hexagonal LiIO3 (#173), (10-10) surface, film 14.0 angstroms in thickness
functional: MACE-MPA-0 (machine-learned potential)
E_surf: 0.36 J/m^2

L10 CoPt, (1 1 0) surface, film 5.6 angstroms in thickness
functional: PBEsol
E_surf: 2.63 J/m^2